Li8Nb2O9 (space group P-1), (111) surface by r²SCAN -> surface energy 0.9 J/m2
(12$\bar{1}$)-oriented MnFeO$_4$B surface (space group Pnma) by r²SCAN+U -> surface energy 1.0 J/m2
(310)-oriented ditantalum silicide surface (space group I4/mcm) by r²SCAN -> surface energy 3.1 J/m2
(111)-oriented VTi$_2$O$_4$ surface (space group Fdd2) by r²SCAN -> surface energy 1.4 J/m2
(011)-oriented Ag$_{19}$Cu$_{21}$ surface (space group P1) by RPBE -> surface energy 0.8 J/m2
(11$\bar{2}$1)-oriented Ni$_5$Ca surface (space group P6/mmm), spin polarization neglected by r²SCAN -> surface energy 1.9 J/m2
(110)-oriented Ga$_7$Ag$_{16}$B$_8$AsS$_{32}$ surface (space group I$\bar{4}$) by r²SCAN -> surface energy 0.3 J/m2
Hg (space group R-3m), (21-31) surface by r²SCAN (remark: perhaps lowered by a distortion) -> surface energy 0.3 J/m2